substitutional Ga impurity at a lattice site 4.1 Å beneath the (111) surface of Cu; r2SCAN+rVV10 on rescaled rev-vdW-DF2 geometries (remark: the same calculation in rev-vdW-DF2 missed its lab check on pure metals); substitutional incorporation energy (Ga source: gaseous GaH₃ minus 3/2 H₂, Cu sink: crystalline Cu) -1.96 eV
vanadium trialuminide (#139), Al self-interstitial, Strukturbericht D0_22; DFT-PBEsol (remark: the same calculation in r2SCAN missed its lab check on diffusion in compounds; a lower path may exist); migration energy Em (∥ c) 0.99 eV; c-axis diffusion activation energy Q, E_f + Em, stoichiometric composition at 300 °C 5.98 eV; diffusion barrier along [001] with the lowest metastable state along the pathway as the energy zero 0.48 eV
the reaction SiFI2* → SiFI* + I* on Ni-terminated δ-Ni2Si(100) (axes b < a < c); harmonic transition-state theory on RPBE//rev-vdW-DF2 (remark: an adsorbate has partly split; no saddle, as the path falls straight to the products); 300 °C reverse rate constant per site at unit coverages, log10(k/s⁻¹) 6.0
copper dialuminide (#140), bound He–vacancy pair, with the vacancy on the Cu site,, He coordination: 10 Al + 3 Cu, one Al relocated (Al site → Cu site); DFT-r2SCAN; nearest He–Al separation 2.51 Å; nearest He–Cu separation 2.79 Å; distance from He to the nearest ideal Al lattice site (vacant) 0.53 Å